Crystal, Space group, Theory, Spin splitting between the valence band edges [eV], Onset of opposite-spin states above the bottom of the conduction band [eV]
BaYP2O8, C2/m, DFT (r2SCAN), 0.05, 4.80